reaction MoH2Cl2(g) + e⁻ → MoH2Cl(g) + Cl⁻(g); CCSD(T)//ωB97X-D3(BJ) (remark: not checked against measurements); 0 K thermochemical threshold energy: 0.45 eV